Computed values

CaMg$_{3}$ (Fm$\bar{3}$m) | r2SCAN meta-GGA | density of electronic states g(E) within roughly 0.2 eV on either side of the Fermi level: 0.513 states/eV per atom | mean magnitude of the group velocity on the Fermi surface: 6.790 10⁵ m/s | Hill-averaged shear modulus G$_{H}$: 19.14 GPa | Young's modulus (Voigt–Reuss–Hill average): 47.99 GPa | C11: 44.10 GPa | C12: 26.68 GPa
W$_{5}$Mo$_{3}$ (Im$\bar{3}$m), on the lattice of Ta5Mo3 | HSE06 hybrid DFT | density of electronic states g(E) within roughly 0.2 eV on either side of the Fermi level: 0.378 states/eV per atom
Au$_{6}$In (P4/mmm), on the lattice of Au6Ag | DFT (PBEsol) | density of electronic states g(E) within roughly 0.2 eV on either side of the Fermi level: 0.307 states/eV per atom
Cu$_{2}$Te$_{2}$S (C2/m) | N12 | density of electronic states g(E) within roughly 0.2 eV on either side of the Fermi level: 0.438 states/eV per atom
Ti2InN (P63/mmc) | HSE06 hybrid DFT | density of electronic states g(E) within roughly 0.2 eV on either side of the Fermi level: 0.385 states/eV per atom
Pd$_{3}$In (Pm$\bar{3}$m) | DFT-LDA | density of electronic states g(E) within roughly 0.2 eV on either side of the Fermi level: 0.846 states/eV per atom | mean magnitude of the group velocity on the Fermi surface: 3.436 10⁵ m/s
Zr$_{2}$TiCu (P4/mmm), +1% biaxial strain in the (100) plane | DFT (PBEsol) | density of electronic states g(E) within roughly 0.2 eV on either side of the Fermi level: 0.781 states/eV per atom | mean magnitude of the group velocity on the Fermi surface: 2.968 10⁵ m/s | strain energy per atom: 2.188 meV per atom | average of the two in-plane principal stresses (tension taken as positive): 1.926 GPa
VRu$_{2}$ (Immm) | HSE06 hybrid DFT | density of electronic states g(E) within roughly 0.2 eV on either side of the Fermi level: 0.894 states/eV per atom | mean magnitude of the group velocity on the Fermi surface: 4.637 10⁵ m/s
Ni4N (Pm-3m), +2.4% biaxial strain in the (001) plane | SCAN (remark: doubtful: the cells may be in different spin or electronic states, so their differences needn't come from the stated change) | density of electronic states g(E) within roughly 0.2 eV on either side of the Fermi level: 1.213 states/eV per atom | spin polarisation of the electronic states near the Fermi level: -34.43 % | max. atomic spin moment m$_{s}$: 0.825 Bohr magnetons
ScIr$_{2}$In (Fm$\bar{3}$m) | DFT (PBEsol) | density of electronic states g(E) within roughly 0.2 eV on either side of the Fermi level: 0.194 states/eV per atom | mean magnitude of the group velocity on the Fermi surface: 4.276 10⁵ m/s | C44: 117.4 GPa | VRH Poisson's ratio: 0.340 | longitudinal sound speed in the polycrystalline material: 4.570 km/s | transverse sound velocity v$_{t}$ of the polycrystalline aggregate: 2.251 km/s
Ti$_{3}$Zr (Pmm2) | r2SCAN meta-GGA | density of electronic states g(E) within roughly 0.2 eV on either side of the Fermi level: 0.997 states/eV per atom | mean magnitude of the group velocity on the Fermi surface: 2.665 10⁵ m/s | Drude plasma energy ħω_p averaged over directions: 3.589 eV | product of resistivity and electron mean free path, averaged over directions: 13.66 10⁻¹⁶ Ω m²
Ti$_{2}$GeSi$_{2}$ (Immm) | HSE06 hybrid DFT | density of electronic states g(E) within roughly 0.2 eV on either side of the Fermi level: 0.197 states/eV per atom